{"formula": "zincblende SiC", "case": "Al at the Si position complexed with P at the Si position, 3C polytype, charge state 0, point group Cs", "xc": "r2SCAN", "mean P–C distance (defect P to 4 C neighbours) [Å]": 1.818, "total spin magnetic moment [μB]": 0}